4H-CSi [P63mc], Zr dopant on a C site, 4H, C(k) site, charge state +1, 1 unpaired electron, off-center Zr, free-carrier scattering neglected, defect concentration 1×10²⁰ cm⁻³, directionally averaged / r2SCAN + T-matrix and Boltzmann transport (remark: this method missed its lab check on dopants that give free carriers; leaves out scattering by the defect's spin or reorientation) / lattice thermal conductivity at 300 K (with only the defect's mass change): 177 W/(m K)